Computed values

one-shot HSE06 on r2SCAN+rVV10 orbitals and geometries gives an m-ZrO<sub>2</sub> (001) slab in vacuum (P21/c, 6 cation layers) (each surface carrying 1 added HF per 27 Å²) (remark: not checked against measurements; sensitive to the arrangement of H) a change in ionisation energy from the bare film (from the bulk band edge, mean of both faces) of 0.18 eV.
one-shot HSE06 on r2SCAN+rVV10 orbitals and geometries predicts that a free-standing (110) film of 8 cation layers cut from polar orthorhombic (Pca21) HfO2 (polar axis c, with 3 NH3 taken up on each face per 36 Å² cell) (remark: not checked against measurements; some molecules are loosely bound and turn easily; sensitive to the arrangement of H) has a change in ionisation energy from the bare film (from the bulk band edge, mean of both faces) of -0.81 eV.
one-shot HSE06 on r2SCAN+rVV10 orbitals and geometries gives a slab model of the orthorhombic Pca21 Hf<sub>0.5</sub>Zr<sub>0.5</sub>O<sub>2</sub> (111) surface (free-standing, 8 cation layers) (polar axis along c, alternating Hf and Zr planes, 4 H<sub>2</sub>O adsorbed per 45 Å² surface cell on each side) (remark: not checked against measurements; some molecules are loosely bound and turn easily; sensitive to the arrangement of H) a change in ionisation energy from the bare film (from the bulk band edge, mean of both faces) of -0.59 eV.